1. Bi3SbSe3Te3 (Pm), sheet, 1 layer: PBE0@PBE (remark: doubtful) E_vac − E_VBM 6.34 eV
2. NaC (I41/acd), (110) surface, 11.9 Å film: HSE06@PBE E_vac − E_VBM 5.87 eV
3. vacancy-ordered double perovskite Cs2PbCl6 (111) surface (Fm-3m, No. 225), 12.5 Å thin film: RPBE+D3(BJ) E_vac − E_VBM 6.92 eV
4. Hf4S5Se3 (Cm, No. 8), two-dimensional structure, 2-layer: r²SCAN+D3(BJ) E_vac − E_VBM 6.24 eV
5. rutile HfO2 (001) surface, 9.6 Å thin film: PBEsol E_vac − E_VBM 6.02 eV
6. hafnium titanium oxide HfTiO4 (C2/m, No. 12), (001) facet, 6.5 Å thin film: r²SCAN E_vac − E_VBM 6.98 eV
7. monoclinic KO3Cl (010) surface, 11.2 Å thin film: BLYP E_vac − E_VBM 6.65 eV
8. Ga2SeS (P3m1, No. 156), two-dimensional structure, 3-layer: PBEsol+D3(BJ) (remark: doubtful) E_vac − E_VBM 5.11 eV
9. WSTe (R3m, No. 160), two-dimensional structure, 1 ML: PBE (remark: doubtful) E_vac − E_VBM 4.34 eV
10. WSSe (Imm2), sheet, 2 layers: LDA E_vac − E_VBM 5.33 eV
11. GeO2 (001) surface (C2/m, No. 12), 12.8 Å thin film: r²SCAN+D3(BJ) E_vac − E_VBM 7.81 eV
12. corundum-type In2O3 (R-3c), (10-11) surface, 9.2 Å film: PBE E_vac − E_VBM 6.58 eV; vs lab value: In2O3 (Ia-3): ionisation energy 8.15 eV
13. Ge3Si2C (11-20) surface (P3m1, No. 156), 7.4 Å thin film: PBE+D3 E_vac − E_VBM 4.66 eV
14. NaH (Fm-3m), (001) surface, 16.8 Å film: PBE E_vac − E_VBM 4.20 eV
15. CuPt-ordered Ga2AsSb (11-20) surface (R3m, No. 160), 6.3 Å thin film: PBEsol E_vac − E_VBM 4.72 eV
16. zinc-blende SiGe (F-43m), (110) surface, 21.8 Å film, hydrogen-capped: HSE06@PBE E_vac − E_VBM 4.80 eV
17. AlB3N4 (11-20) surface (P3m1, No. 156), 5.4 Å thin film: PBE E_vac − E_VBM 5.47 eV
18. galena (PbS), (110) facet, 12.5 Å thin film: HSE06 E_vac − E_VBM 4.90 eV; vs lab value: PbS (Fm-3m): ionisation energy 5 eV (photoemission threshold)
19. yttrium niobium oxide YNbO4 (P2/c, No. 13), (001) facet, 5.3 Å thin film: PBE0@PBE E_vac − E_VBM 8.83 eV
20. HfSiC2 (11-20) surface (R3m, No. 160), 6.6 Å thin film: PBE E_vac − E_VBM 3.78 eV
21. Ge5SiAsP5, two-dimensional structure: PBEsol (remark: doubtful) E_vac − E_VBM 5.58 eV
22. monoclinic ZrO2 (P21/c), (100) surface, 5.1 Å film: PBEsol E_vac − E_VBM 7.36 eV
23. tantalum vanadium oxide TaVO5 (P21/m, No. 11), two-dimensional structure, 1 ML: PBE E_vac − E_VBM 8.72 eV
24. LiH (Fm-3m), (110) surface, 4.2 Å film: PBE+D4 E_vac − E_VBM 4.01 eV